Computed values

As measured, unstrained AlAs (zincblende, F-43m) has a band gap of 2.15 eV (300 K, indirect, excitonic gap, photoluminescence). According to PBE0@PBE, wurtzite AlAs in P63mc (on the lattice of GaAs) has a calculated band-gap energy of 3.1 eV.

Experiment gives unstrained GaN (2H, P63mc) a band gap of 3.4 eV. According to HSE06, α-gallium nitride (in the AlN lattice) has a calculated band-gap energy of 4.0 eV.

In the lab, LuCo3B2 (P6/mmm) shows a band gap of 0 eV (a metal, no gap). At the LDA level, LuCo$_{3}$B$_{2}$ in P6/mmm, #191 shows a calculated band-gap energy of 0.0 eV.

According to revPBE, Al2PAs in R-3m (+2% biaxial strain in the (0001) plane, other dimensions held) has a calculated band-gap energy of 0.0 eV.

In experiments on unstrained Ta2O5 (phase not stated), the band gap is 3.9 eV. According to PBEsol, tantalum pentoxide in Pmmn, #59 (uniaxial strain ∥ [001]: -0.75%) has a calculated band-gap energy of 2.1 eV.

At the PBEsol level, ZnTlGaO$_{4}$ in R3m, #160 (at 1.5 GPa) shows a calculated band-gap energy of 0.4 eV.

According to PBEsol, ReSb$_{4}$ in P-1, #2 (under biaxial strain of -1% in the (100) plane) has a calculated band-gap energy of 0.0 eV.

According to HSE06@PBE, HZO in P-4m2, #115 (under biaxial strain of +3% in the (001) plane) has a calculated band-gap energy of 5.7 eV.

At the LDA level, Sr2SBr2 in Ibam shows a calculated band-gap energy of 2.7 eV.

According to TPSS, ScAuGe in P6$_{3}$mc, #186 has a calculated band-gap energy of 0.0 eV.

At the PBEsol level, HgZnF$_{4}$ in Cmmm, #65 shows a calculated band-gap energy of 1.3 eV.

As measured, InGaP2 (R3m) has a band gap of 1.85 eV (CuPt-ordered, 298 K, ordered alloy, smallest gap observed). At the HSE06 level, CuPt-ordered InGaP2 in R3m shows a calculated band-gap energy of 1.4 eV.